Computed values

r2SCAN+rVV10 gives Gd<sub>2</sub>BaTe<sub>4</sub> in Pnma, No. 62 (remark: without LO-TO splitting) a maximum zone-center phonon frequency (no LO-TO splitting) of 163 1/cm.
r2SCAN + SOC gives holes in C20H12FeN8Pt in P-1 a Seebeck coefficient at 600 K and a carrier concentration of 1e+18 cm⁻³ of 736 uV/K, a Seebeck coefficient at 600 K and a carrier concentration of 1e+19 cm⁻³ of 537 uV/K, a Seebeck coefficient at 600 K and a carrier concentration of 1e+20 cm⁻³ of 341 uV/K and a Seebeck coefficient at 600 K and a carrier concentration of 1e+21 cm⁻³ of 158 uV/K.
r2SCAN and r2SCAN+rVV10 predicts that CuK<sub>2</sub>Sb in Cmcm, No. 63 (remark: has imaginary modes) has a high-frequency dielectric constant of 6.25, a refraction index of 2.50, a linear birefringence of 0.490, a reflectivity below the band gap of 0.184, an electronic polarizability α<sub>e</sub> of 19.2 Å³ per formula unit and a highest polar LO phonon frequency of 253 1/cm.
r2SCAN+U predicts that MnBi<sub>3</sub>O<sub>7</sub> in Pm, No. 6 has a calculated band gap E<sub>g</sub> of 0.61 eV.
r2SCAN predicts that CrFeP in Pnma has a root-mean-square displacement of Cr along one axis at 0 K of 0.039 Å, a root-mean-square displacement of Fe along one axis at 0 K of 0.034 Å and a root-mean-square displacement of P along one axis at 0 K of 0.040 Å.
r2SCAN predicts that BaSi<sub>6</sub> in Cmcm, No. 63 has a transition temperature T<sub>c</sub> calculated with μ* set to 0.10 of 5.5 K and a transition temperature T<sub>c</sub> calculated with μ* set to 0.16 of 2.5 K.
r2SCAN+rVV10 predicts that MgCd3Te4 in P-43m has a heat capacity per unit mass at 300 K of 0.222 J/g·K.
r2SCAN predicts that Ba3Rh2ZrO9 in P63/mmc has a cell volume per atom of 14.0 Å³/atom.
r2SCAN predicts that Ca2BiO2(AsO4) in Cmc21 (at 300 K) has a third- to second-order force ratio F<sub>3</sub>/F<sub>2</sub> in percent at classical thermal displacements of 16, a four-phonon scattering as a percentage of all scattering of heat-carrying phonons of 13 and a percentage of lattice thermal conductivity from wave-like tunnelling of 20.
r2SCAN and r2SCAN+rVV10 predicts that TlBr<sub>2</sub> in Pnna, No. 52 has a highest polar LO phonon frequency of 207 1/cm.
r2SCAN predicts that Sr5(BO3)3Br in C2221 (remark: signs depend on the cell's orientation) has a r41 Pockels coefficient of -0.28 pm/V, a r63 Pockels coefficient of -0.18 pm/V and a r52 Pockels coefficient of -0.09 pm/V.
r2SCAN+rVV10 predicts that CaSrTeSe in R3m, No. 160 (calculated at 300 K) has a 50% thermal conductivity accumulation frequency of 58 1/cm and a 90% thermal conductivity accumulation frequency of 112 1/cm.
r2SCAN gives Ge<sub>7</sub>Si<sub>9</sub> in Pm, No. 6 (remark: signs depend on the cell's orientation) a piezoelectric stress coefficient e<sub>11</sub> of 0.00 C/m2, a piezoelectric stress coefficient e<sub>12</sub> of 0.00 C/m2, a piezoelectric stress coefficient e<sub>13</sub> of 0.00 C/m2, a piezoelectric stress coefficient e<sub>15</sub> of 0.00 C/m2, a piezoelectric stress coefficient e<sub>24</sub> of 0.00 C/m2 and a piezoelectric stress coefficient e<sub>26</sub> of 0.00 C/m2.
r2SCAN predicts that Cu2HgO4 in I41/a has a phonon cutoff frequency of 692 1/cm, a phonon band center of 344 1/cm, a Debye temp. (from avg. phonon frequency) of 659 K, a largest gap in the phonon spectrum of 68 1/cm, a zero-point energy (ZPE) of 63.9 meV/atom and a gravimetric heat capacity at constant volume (298 K) of 0.344 J/g·K.
r2SCAN gives AlYCO in P6<sub>3</sub>mc, No. 186 a piezoelectric stress coefficient e<sub>33</sub> maximized over crystal orientation of 1.98 C/m2, a maximum longitudinal piezoelectric coefficient d<sub>33</sub>* of 9.8 pC/N, a largest piezoelectric shear constant d of 10.9 pC/N, an absolute hydrostatic piezoelectric constant d<sub>h</sub> of 1.9 pC/N, a maximum longitudinal g coefficient of 64.2 mV m/N and a highest thickness coupling coefficient k_t² of 9.6 %.
HSE06 + SOC predicts that p-type transport in Sn<sub>2</sub>CaSe<sub>3</sub> in Immm, No. 71 has a Seebeck coefficient at 900 K and a carrier concentration of 1e+18 cm⁻³ of 373 uV/K, a Seebeck coefficient at 900 K and a carrier concentration of 1e+19 cm⁻³ of 323 uV/K, a Seebeck coefficient at 900 K and a carrier concentration of 1e+20 cm⁻³ of 173 uV/K and a Seebeck coefficient at 900 K and a carrier concentration of 1e+21 cm⁻³ of 97 uV/K.
r2SCAN+U+rVV10 gives TiCsCl<sub>3</sub> in C2/m, No. 12 (remark: without LO-TO splitting) a maximum zone-center phonon frequency (no LO-TO splitting) of 312 1/cm.
r2SCAN gives CaZn2(PO4)2 in P-1 (at 300 K) a lattice thermal conductivity along the a axis within a single 100 nm grain of 1.9 W m⁻¹ K⁻¹, a lattice thermal conductivity along the b axis within a single 100 nm grain of 1.6 W m⁻¹ K⁻¹ and a lattice contribution to the thermal conductivity along c within one grain of size 100 nm of 1.7 W m⁻¹ K⁻¹.
r2SCAN+U predicts that IrNiSbO<sub>6</sub> in P4<sub>2</sub>nm, No. 102 (calculated at 300 K) has a third- to second-order force ratio F<sub>3</sub>/F<sub>2</sub> in percent at classical thermal displacements of 13, a four-phonon scattering as a percentage of all scattering of heat-carrying phonons of 3 and a percentage of lattice thermal conductivity from wave-like tunnelling of 1.
r2SCAN+U and HSE06 predicts that Cr<sub>3</sub>B<sub>7</sub>O<sub>13</sub>F in F-43c, No. 219 (remark: has imaginary modes) has a high-frequency dielectric constant of 2.95, a refraction index of 1.72, a linear birefringence of 0.000, a reflectivity below the band gap of 0.070, an electronic polarizability α<sub>e</sub> of 20.7 Å³ per formula unit and a highest polar LO phonon frequency of 1278 1/cm.
r2SCAN+rVV10 predicts that NaI in Fm-3m, No. 225 has a phonon cutoff frequency of 179 1/cm, a highest LO phonon frequency at Γ of 179 1/cm, a phonon band center of 96 1/cm, a Debye temp. (from avg. phonon frequency) of 184 K, a largest gap in the phonon spectrum of 38 1/cm and a zero-point energy (ZPE) of 17.9 meV/atom. Experimentally, it has a zone-centre LO phonon of 181 cm⁻¹ (infrared reflectivity oscillator fit) and a Debye temperature of 164 K (calorimetric, near 0 K, from T^3 law).
r2SCAN predicts that GaLiGeO<sub>4</sub> in R-3, No. 148 has a gravimetric heat capacity at constant volume (298 K) of 0.579 J/g·K.
r2SCAN+rVV10 predicts that NaGaBr4 in Pnma has a vibrational free energy F<sub>vib</sub> at T = 50 K of 20 meV/atom, a vibrational free energy F<sub>vib</sub> at T = 100 K of 12 meV/atom, a vibrational free energy F<sub>vib</sub> at T = 200 K of -19 meV/atom, a vibrational free energy F<sub>vib</sub> at T = 298 K of -61 meV/atom, a vibrational free energy F<sub>vib</sub> at T = 600 K of -234 meV/atom and a vibrational free energy F<sub>vib</sub> at T = 1000 K of -524 meV/atom.
r2SCAN+rVV10 gives Sr<sub>3</sub>BaTe<sub>4</sub> in Pm-3m, No. 221 (calculated at 300 K) a 50% thermal conductivity accumulation frequency of 51 1/cm and a 90% thermal conductivity accumulation frequency of 84 1/cm.
r2SCAN gives Ti3O3N2 in Cm (remark: signs depend on the cell's orientation) an ionic Pockels tensor component r<sub>23</sub>^ion of 5.76 pm/V, an ionic Pockels tensor component r<sub>53</sub>^ion of -3.11 pm/V, an ionic Pockels tensor component r<sub>33</sub>^ion of 3.48 pm/V, an ionic Pockels tensor component r<sub>42</sub>^ion of 1.86 pm/V, an ionic Pockels tensor component r<sub>31</sub>^ion of -1.42 pm/V and an ionic Pockels tensor component r<sub>62</sub>^ion of 1.48 pm/V.
r2SCAN gives full-Heusler TiFe<sub>2</sub>Si an averaged Fe self-IFC of 257 N/m, an averaged Ti self-IFC of 272 N/m and an averaged Si self-IFC of 203 N/m.
r2SCAN + SOC predicts that conduction electrons in ScMg<sub>2</sub>SbO<sub>6</sub> in R3, No. 146 has a maximum PF/τ at 300 K of 11 ×10¹⁰ W/(m K² s), a maximum PF/τ at 600 K of 27 ×10¹⁰ W/(m K² s) and a maximum PF/τ at 900 K of 37 ×10¹⁰ W/(m K² s).
r2SCAN and HSE06 gives Sr<sub>3</sub>O<sub>6</sub>P in Cmc2<sub>1</sub>, No. 36 an elastic stiffness constant C<sub>11</sub> of 113 GPa, an elastic stiffness constant C<sub>12</sub> of 33.2 GPa, an elastic stiffness constant C<sub>13</sub> of 52.4 GPa, an elastic stiffness constant C<sub>22</sub> of 74.6 GPa, an elastic stiffness constant C<sub>23</sub> of 49.8 GPa and an elastic stiffness constant C<sub>33</sub> of 107 GPa.
r2SCAN predicts that Sc<sub>2</sub>YN<sub>3</sub> in Immm, No. 71 (calculated at 600 K) has a frequency ω at which the normalized cumulative κ<sub>L</sub> of 100 nm grains reaches 50% of 147 1/cm and a frequency ω at which the normalized cumulative κ<sub>L</sub> of 100 nm grains reaches 90% of 373 1/cm.
HSE06 + SOC gives electrons in CaGa2TeO6 in C2/c a Seebeck coefficient at 300 K and a carrier concentration of 1e+18 cm⁻³ of -629 uV/K, a Seebeck coefficient at 300 K and a carrier concentration of 1e+19 cm⁻³ of -431 uV/K, a Seebeck coefficient at 300 K and a carrier concentration of 1e+20 cm⁻³ of -238 uV/K and a Seebeck coefficient at 300 K and a carrier concentration of 1e+21 cm⁻³ of -66 uV/K.
r2SCAN predicts that Ca<sub>2</sub>Rb<sub>2</sub>Si<sub>3</sub>O<sub>9</sub> in Pc, No. 7 has a piezoelectric stress coefficient e<sub>33</sub> maximized over crystal orientation of 0.30 C/m2, a maximum longitudinal piezoelectric coefficient d<sub>33</sub>* of 5.0 pC/N, a largest piezoelectric shear constant d of 10.9 pC/N, an absolute hydrostatic piezoelectric constant d<sub>h</sub> of 2.0 pC/N, a maximum longitudinal g coefficient of 82.2 mV m/N and a highest thickness coupling coefficient k_t² of 1.5 %.
HSE06 + SOC gives conduction electrons in half-Heusler PtScSb a Seebeck coefficient at 900 K and a carrier concentration of 1e+18 cm⁻³ of -43 uV/K, a Seebeck coefficient at 900 K and a carrier concentration of 1e+19 cm⁻³ of -519 uV/K, a Seebeck coefficient at 900 K and a carrier concentration of 1e+20 cm⁻³ of -362 uV/K and a Seebeck coefficient at 900 K and a carrier concentration of 1e+21 cm⁻³ of -173 uV/K.